{"compound": "YMn₂Ga₄", "space_group": "I4/mmm", "method": "HSEsol", "magnetization M [Bohr magnetons per atom]": 0.98}
{"compound": "Hf₄ZrC₅(110) slab", "space_group": "I4/mmm", "system": "film 9.2 angstroms in thickness", "method": "r2SCAN+SOC", "workfunction [eV]": 4.02}
{"compound": "Fe₂CoPt₂Ni", "space_group": "P4mm", "method": "PET-OMat-S (machine-learned potential)", "shear modulus (VRH average) [GPa]": 88.71, "polycrystalline Young's modulus (Hill) [GPa]": 200.3, "elastic stiffness coefficient c11 [GPa]": 240.3, "elastic stiffness coefficient c12 [GPa]": -34.30, "elastic stiffness coefficient c13 [GPa]": 54.80, "elastic stiffness coefficient c33 [GPa]": 180.6}
{"compound": "GaP", "space_group": "P42/mnm", "system": "Se substituting for P, 1 in 16", "method": "r2SCAN meta-GGA", "lattice parameter a [Å]": 6.690, "unit cell dimension c [Å]": 3.865, "⟨dNN⟩ (dopant site, 4-fold coordination) [Å]": 2.540, "relative change in volume per atom [%]": 1.352}